Calculated properties

r2SCAN with HSE06's shift predicts that amorphous Sb59Se41 (remark: a learned potential made the glass; this method failed a lab check: Tauc gap, between like materials) has a calculated Eg (Tauc) of 0.526 eV.
r2SCAN with HSE06's shift gives amorphous Ge0.24Sb0.36Te0.26S0.14 (remark: a learned potential made the glass; this method failed a lab check: Tauc gap, between like materials) a calculated Eg (Tauc) of 0.469 eV.